Aurivillius-phase SrBi2Ta2O9 in Cmc2_1, yttrium substituting for bismuth by DFT-r2SCAN => Bader charge of the Y atom in charge state +4 2.29 e, Bader charge of the Y atom in charge state 0 2.28 e